First-principles data

| Crystal | Symmetry | Functional | Computed VBM–CBM gap [eV] |
|---|---|---|---|
| tetragonal Pb3HfZr2O9 | P4/mmm | mBJ | 3.5 |